DFT results

AsIn5Sb4 in Cm; HSE06 hybrid DFT; computed E_LUMO − E_HOMO 0.162 eV
Cd2MgS4Zn in P-42m; PET-OMAD-S (machine-learned potential); formation energy from the elements -0.87 eV per atom